r²SCAN gives LaMgSiPS6 in R3 a volumetric mass density of 2.80 g cm⁻³, an energy relative to competing phases of 122 meV per atom and a cohesive energy of 4.34 eV atom⁻¹.